[r2SCAN meta-GGA] hexagonal Pt1 Ti1 Zn1 (P63/mmc, No. 194): states at the Fermi level per eV per atom of its element (Ti 3d) = 0.82, states at the Fermi level per eV per atom of its element (Pt 5d) = 0.20, states at the Fermi level per eV per atom of its element (Zn 3d) = 0.010
[r2SCAN meta-GGA] tetragonal Ni1 Rh1 Sc1 Si3 (I4/mmm, No. 139): elastic constant (C11) = 276 GPa, elastic constant (C12) = 76.0 GPa, elastic constant (C13) = 108 GPa, elastic constant (C33) = 313 GPa, elastic constant (C44) = 83.9 GPa, elastic constant (C66) = 95.9 GPa
[r2SCAN meta-GGA] tetragonal As4 La2 Mn1 Rh3 (P-4m2, No. 115): volume = 19 Å³/atom
[HSE06 hybrid DFT] tetragonal Ce1 I2 O2 Y1 (P4mm, No. 99): computed least direct gap = 3.53 eV
[r2SCAN+rVV10] triclinic C8H16Cl2O4Pu (P-1, No. 2): other spins edge below the valence band top = 0.10 eV, other spins edge above the conduction band bottom = 0.26 eV
[r2SCAN+U] orthorhombic H3 Ni1 O7 S1 Tb1 (Pnma, No. 62): distance to the next valence band of its spin = 0.00 eV
[r2SCAN meta-GGA] monoclinic Cu1 F5 Sc1 (C2/c, No. 15): distance to the next valence band of its spin = 0.61 eV
[r2SCAN+rVV10] tetragonal Br4 Ge1 K1 Rb1 (I4mm, No. 107): energy above hull = 46 meV/atom, cohesive energy = 3.05 eV/atom, density = 3.51 g/cm³
[r2SCAN + spin-orbit coupling] tetragonal Co8 Ir1 (I4/mmm, No. 139): magnetic anisotropy constant = -1.14 MJ/m³, magnetic anisotropy energy = -0.091 meV per magnetic atom, spin magnetisation = 1.83 T
[r2SCAN+U shifted to the HSE06 gap] TlMn3(BO3)4 (C2): refractive index at 589 nm (perpendicular to the ab plane) = 2.10, refractive index at 589 nm (along a) = 2.26, refractive index at 589 nm (along b) = 2.42
[r2SCAN meta-GGA] cubic Co1 Hf1 Ir1 Ti1 (F-43m, No. 216): electrons per atom (filled shells, Ir 5d) = 7.9, band centre from the Fermi level (filled shells, Ir 5d) = -3.96 eV
[r2SCAN meta-GGA] orthorhombic Cu11 Ga3 (Amm2, No. 38): formation energy = -0.1 eV/atom